compound & space group & system & theory & remark & largest on-site spin moment [Bohr magnetons] \\
\hline
K$_{2}$NaMnCl$_{6}$ & I4/m & - & r²SCAN+rVV10 & - & 3.733 \\
SrCuMnSe$_{3}$ & Cmcm & (110) surface plane, 3.7-Å-thick slab & HSE06 & - & 4.250 \\
ZrTiMoO$_{6}$ & P1 & - & vdW-DF & - & 1.391 \\
CoCu$_{3}$Al & I4mm & (110) surface plane, 5.6-Å-thick slab & HSE06 & doubtful: the result may owe much to the strain of another method's geometry & 2.284 \\
UAs2 & P4/nmm & (100) surface, 3.9 Å film & LDA & - & 0.000 \\
EuMoO$_{4}$ & C2/c & - & r²SCAN & - & 6.349 \\
TlCuMnSe$_{2}$ & I$\bar{4}$m2 & - & TM & not the ground state & 4.158 \\
Ba$_{3}$CaRu$_{4}$O$_{12}$ & Amm2 & - & HSE06 & - & 1.408 \\